Computed values

Calculations on an interstitial Fe atom in Si-I (charge 0, spin 1, about Td symmetry, nucleus: Fe with 10 Si at 2.39 to 2.74 Å, part of the defect and with the most spin) with r²SCAN on HSE06 geometries yield a net unpaired spin inside the atomic Voronoi polyhedron of 2.107 electrons. With r²SCAN on HSE06 geometries, we obtain for the Si vacancy next to an interstitial H atom in 4H-CSi (4H polytype, charge -1, spin 1, on the hexagonal site of Si, about C3v symmetry, nucleus: C with 4 Si at 1.88 to 1.90 Å, 2.97 Å from the atom with the most spin, mean of 3 alike) a net unpaired spin inside the atomic Voronoi polyhedron of 0.024 electrons.